Li2SrSnS4 in I-42m, +2.4% uniaxial strain along [100], other dimensions held by GGA-PBEsol → minimum optical phonon frequency ω_min at the Γ point (imaginary modes negative) 91.63 cm-1, mean electronic dielectric constant ε_∞ 5.304, n_∞ (orientational average) 2.303
Sc2GaAlO6 in P-6m2 by SevenNet-0 (machine-learned potential) → minimum optical phonon frequency ω_min at the Γ point (imaginary modes negative) 120.8 cm-1
TiN, (001) plane strained biaxially by +2.25% by GGA-PBE → minimum optical phonon frequency ω_min at the Γ point (imaginary modes negative) 438.5 cm-1
cubic Cr3Si in Fm-3m by GGA-PBEsol → minimum optical phonon frequency ω_min at the Γ point (imaginary modes negative) 189.5 cm-1
tetragonal HfZrSi2O8 in P-4m2 by GGA-PBEsol → minimum optical phonon frequency ω_min at the Γ point (imaginary modes negative) 67.79 cm-1, mean electronic dielectric constant ε_∞ 4.008, n_∞ (orientational average) 2.002, birefringence (n_e − n_o) 0.048
ZrPtS2Se2, nanosheet, biaxially strained in plane by -0.75% by r²SCAN → minimum optical phonon frequency ω_min at the Γ point (imaginary modes negative) 72.63 cm-1
In6ClBr5 in C2/m by SevenNet-l3i5 (machine-learned potential) → minimum optical phonon frequency ω_min at the Γ point (imaginary modes negative) -47.13 cm-1
orthorhombic Zr2Nb3CN4 in Immm by MACE-MPA-0 (machine-learned potential) → minimum optical phonon frequency ω_min at the Γ point (imaginary modes negative) -64.38 cm-1
rhombohedral RbLaS2 in R-3m, (10-10) plane strained biaxially by +1.2% by r²SCAN → minimum optical phonon frequency ω_min at the Γ point (imaginary modes negative) 64.80 cm-1, mean electronic dielectric constant ε_∞ 4.268, n_∞ (orientational average) 2.066
alpha-quartz-type BeF2, (0001) plane strained biaxially by +1.5% by GGA-PBEsol → minimum optical phonon frequency ω_min at the Γ point (imaginary modes negative) 84.78 cm-1, mean electronic dielectric constant ε_∞ 1.811, n_∞ (orientational average) 1.346, birefringence (n_e − n_o) 0.001 [expt.: unstrained BeF2 (amorphous): refractive index 1.275 (at 589 nm)]
monoclinic Cu2P2S7 in C2/m by MACE-MPA-0 (machine-learned potential) (remark: doubtful: it relaxed to a cell whose proportions differ from the given one's by over 8%) → minimum optical phonon frequency ω_min at the Γ point (imaginary modes negative) -116.0 cm-1
tetragonal NaBiOTe in P4/nmm by SevenNet-l3i5 (machine-learned potential) → minimum optical phonon frequency ω_min at the Γ point (imaginary modes negative) -37.15 cm-1
monoclinic Sn4S5Se3 in Cm by PET-OMAD-S (machine-learned potential) → minimum optical phonon frequency ω_min at the Γ point (imaginary modes negative) 53.55 cm-1
tetragonal Ni9Pt2Co in P4/mmm by MACE-MPA-0 (machine-learned potential) → minimum optical phonon frequency ω_min at the Γ point (imaginary modes negative) 83.63 cm-1
rhombohedral Al2PCl in R-3m by PET-OMat-S (machine-learned potential) → minimum optical phonon frequency ω_min at the Γ point (imaginary modes negative) -87.23 cm-1
trigonal Pb2CoSe2Te in P3m1 by MACE-MPA-0 (machine-learned potential) → minimum optical phonon frequency ω_min at the Γ point (imaginary modes negative) 29.97 cm-1
tetragonal GeSi5N8 in I-4 by r²SCAN → minimum optical phonon frequency ω_min at the Γ point (imaginary modes negative) 231.8 cm-1
tetragonal KMgP in P4/nmm by GGA-PBE → minimum optical phonon frequency ω_min at the Γ point (imaginary modes negative) 104.5 cm-1, mean electronic dielectric constant ε_∞ 6.049, n_∞ (orientational average) 2.459
AlB2-type TiB2, (11-20) in-plane biaxial strain of -3%, no out-of-plane cell relaxation by r²SCAN → minimum optical phonon frequency ω_min at the Γ point (imaginary modes negative) 547.5 cm-1
O3-type NaCrS2 by GGA-PBE → minimum optical phonon frequency ω_min at the Γ point (imaginary modes negative) 154.2 cm-1
orthorhombic Pd3Au2CoSn2 in Pmm2 by SevenNet-0 (machine-learned potential) (remark: not the ground state) → minimum optical phonon frequency ω_min at the Γ point (imaginary modes negative) 15.46 cm-1
AlN, under uniaxial strain of +2% in the [0001] direction by MEAM (force field) → minimum optical phonon frequency ω_min at the Γ point (imaginary modes negative) 179.0 cm-1
monoclinic Pt5PdGe2Si in Pm by MACE-MPA-0 (machine-learned potential) → minimum optical phonon frequency ω_min at the Γ point (imaginary modes negative) -30.69 cm-1
Ir4Ga3Si in Im-3m by PET-MAD-S 1.6 (machine-learned potential) → minimum optical phonon frequency ω_min at the Γ point (imaginary modes negative) -39.59 cm-1